Relaxed structures from a DFT study of the aqueous cleavage of the Si-O bond of SiF3-OSn(OH)3 (a cluster model of a silicate of Sn) by HF; 3 further explicit waters

They can include metastable forms and fragments. Learned potentials proposed many of the starting structures.

The reactants' complex (4 F, 10 H, 7 O, 1 Si and 1 Sn atoms, singlet), relaxed in B3LYP-D4 in a continuum of water:
23
pbc="F F F"
O 1.329 -2.268 1.318
Sn 0.196 -1.189 0.055
O -0.746 -2.756 -0.781
O -1.356 -1.091 1.714
O 0.744 0.631 0.812
Si 0.244 1.659 1.884
F 1.099 3.005 1.838
F 0.356 1.155 3.393
F -1.27 2.131 1.71
F 1.919 1.342 -2.303
O -0.603 2.199 -1.958
O -1.371 -0.029 -0.918
O 1.55 -0.844 -1.462
H 1.934 -1.699 1.821
H -0.397 -3.588 -0.423
H -1.296 -1.818 2.358
H 1.756 0.356 -1.932
H -2.285 -1.054 1.427
H -1.092 0.867 -1.326
H 0.36 2.036 -2.093
H -1.871 -0.516 -1.595
H -0.66 2.95 -1.346
H 1.461 -1.478 -2.192

The products' complex (4 F, 10 H, 7 O, 1 Si and 1 Sn atoms, singlet), relaxed in B3LYP-D4 in a continuum of water:
23
pbc="F F F"
O -2.376 -0.27 -2.256
Sn -0.57 -0.958 -1.117
O -1.606 -0.004 0.621
O 1.029 -1.478 0.279
O 0.263 0.817 -1.491
Si 1.503 1.974 1.883
F 0.634 2.777 0.751
F 1.536 2.596 3.387
F 2.881 2.84 1.47
F 0.083 1.113 2.305
O 2.218 0.514 1.503
O -1.647 -2.533 -0.509
O 0.237 -1.882 -2.707
H -3.224 -0.645 -1.955
H -2.172 -0.624 1.113
H 1.471 -0.719 0.776
H -2.5 0.695 -2.292
H 0.787 -2.153 0.937
H 3.133 0.576 1.188
H 0.079 1.491 -0.816
H -1.556 -3.268 -1.137
H -1.001 0.417 1.285
H 0.797 -1.275 -3.217

An intermediate (4 F, 10 H, 7 O, 1 Si and 1 Sn atoms, singlet), relaxed in B3LYP-D4 in a continuum of water:
23
pbc="F F F"
O -1.609 1.595 -0.327
Sn 0.548 1.155 -0.19
O 1.029 2.202 -1.828
O 2.571 0.342 0.124
O 0.062 -0.56 -1.069
Si 0.313 -2.161 -0.973
F 0.49 -3.038 -2.336
F 0.403 -2.959 0.453
F 2.045 -1.996 -0.909
F -1.374 -2.499 -1
O -2.481 -0.696 0.758
O -0.033 0.05 1.675
O 0.883 2.622 1.125
H -2.145 0.831 0.032
H 0.92 1.664 -2.629
H 2.592 -0.599 -0.196
H -3.319 -0.93 1.184
H 2.896 0.347 1.042
H -1.899 2.395 0.145
H 0.02 0.577 2.491
H -0.961 -0.298 1.613
H -2.271 -1.415 0.124
H 1.322 3.371 0.691

An intermediate (4 F, 10 H, 7 O, 1 Si and 1 Sn atoms, singlet), relaxed in B3LYP-D4 in a continuum of water:
23
pbc="F F F"
O 2.173 0.477 1.538
Sn -0.003 0.04 1.373
O 0.636 -1.654 0.446
O -2.091 -0.295 0.782
O 0.159 0.893 -0.603
Si -0.24 0.489 -2.331
F -1.026 1.947 -2.554
F -0.55 -0.057 -3.881
F 1.242 1.141 -2.774
F -1.687 -0.241 -1.766
O 0.618 -1.154 -2.023
O -0.211 -0.904 3.133
O -0.347 1.875 2.097
H 2.425 1.107 2.237
H 0.174 -2.449 0.758
H -2.141 -0.332 -0.211
H 2.754 -0.298 1.636
H -2.491 -1.114 1.123
H 0.289 -1.887 -2.57
H 0.746 1.666 -0.574
H -0.553 -0.3 3.812
H 0.634 -1.467 -1.037
H -0.511 2.515 1.387

An intermediate (4 F, 10 H, 7 O, 1 Si and 1 Sn atoms, singlet), relaxed in B3LYP-D4 in a continuum of water:
23
pbc="F F F"
O -1.563 -1.584 0.44
Sn 0.32 -0.925 0.607
O 0.33 -0.616 2.594
O 0.257 -1.404 -1.581
O -0.307 1.085 -0.015
Si -0.031 2.661 0.552
F -1.03 3.33 1.65
F 1.235 3.549 0.044
F 0.913 2.017 1.788
F -0.974 3.256 -0.702
O -1.535 0.493 -2.303
O 0.89 -3.067 0.915
O 2.239 -0.563 0.158
H -2.047 -1.38 1.257
H 0.592 0.307 2.757
H 1.111 -1.265 -2.024
H -1.416 1.075 -3.072
H -0.402 -0.834 -2.058
H 1.76 -3.326 0.564
H -0.854 1.025 -0.851
H 0.25 -3.723 0.584
H -2.483 0.286 -2.274
H 2.744 -0.398 0.971
